Simulation summary

HISS run on Ga₇AlSe₆S₂ in P3m1, No. 156 finished: computed largest energy gap near the Fermi level = 2.082 eV, computed HOMO-LUMO gap = 2.082 eV
HISS run on lead diselenide (PbSe₂) in Pa3̄, No. 205 finished: computed largest energy gap near the Fermi level = 1.171 eV, computed HOMO-LUMO gap = 1.171 eV